Calculated properties

amorphous HfO2 with 6.7 OH per nm², tetrakis(dimethylamido)hafnium adsorbed on a full inhibitor layer of isopropanol (bound by iPrOH + OH* → C3H7O* + H2O; 5.0 per nm²), less one molecule per cell,, 1.19 nm² cell, gas at 10 Pa by transition-state theory on ωB97M-V//r2SCAN+rVV10 (remark: not checked against measurements; one patch of a glass that a learned potential made; with estimated vibrations) → lg θ$_{eq}$ for molecular adsorption at 250 °C, with no reactions considered -8.3
TiN(100) (clean surface), tricarbonyl(cycloheptatriene)molybdenum adsorbed on a full inhibitor layer of 3-hexyne (bound by hexyne → C6H9* + ½ H2; 2.8 per nm²), less one molecule per cell,, 1.78 nm² periodic slab, gas held at 10 Pa by transition-state theory on optB88-vdW//r2SCAN+rVV10 (remark: not checked against measurements; its electronic state is in doubt; with estimated vibrations) → lg θ$_{eq}$ for molecular adsorption at 250 °C, with no reactions considered -3.4
amorphous SiO$_2$ with 4.1 OH/nm², reaction O-H* + MoO2Cl2 → O-MoO2Cl* + HCl at a full inhibitor layer of phenylphosphonic acid (bound by PhPO3H2 + OH* → PC6H6O3* + H2O; 3.4 per nm²), 1.45 nm² surface unit cell by optB88-vdW//r2SCAN+rVV10 (remark: not checked against measurements; a surface atom is drawn up, over an unknown barrier; one patch of a glass that a learned potential made; the slab has a lower form) → energy change of reaction from isolated reactants to adsorbed products 0.54 eV, reaction energy including product desorption, relative to the separated reactants 0.57 eV
W (110), bare, reaction [C2H5O]* + Mo(cht)(CO)3 → [C2H5O]Mo(cht)(CO)2* + CO (Mo(cht)(CO)3 = tricarbonyl(cycloheptatriene)molybdenum) at a full inhibitor layer of ethanol (bound by EtOH → C2H5O* + ½ H2; 6.7 per nm²), 1.48 nm² surface unit cell by rev-vdW-DF2//r2SCAN+rVV10 (remark: not checked against measurements; from a constrained structure, not a true saddle) → E$_{TS}$ relative to the separated reactants 4.46 eV, ΔE‡ (from the adsorbed state) 4.98 eV